[vdW-DF] Sr3ZrHf2O9 in P4/mmm: theoretical band gap = 3.57 eV
[PET-OMat-S (machine-learned potential)] CsLiSe2 in P63/mmc (remark: without LO-TO splitting): highest-frequency Γ mode without LO–TO splitting = 234 1/cm
[TPSS] 2H-silicon carbide in P6_3mc, -1.5% biaxial strain parallel to (10-10): theoretical minimum vertical band gap = 4.061 eV [experiment: unstrained SiC (cubic, F-43m): smallest direct gap 6.0 eV (300 K)]
[r²SCAN] Sr2HfPbO6 in Fm-3m, at 1.5 GPa: unit-cell edge length a = 8.305 Å, D_calc = 7.619 g/cm3, average nearest-neighbor distance ⟨d_NN⟩ = 2.223 Å, minimum distance from O to its nearest neighbors = 2.035 Å, distance from O to its farthest first-shell neighbor = 2.118 Å, change in cell volume = -0.940 %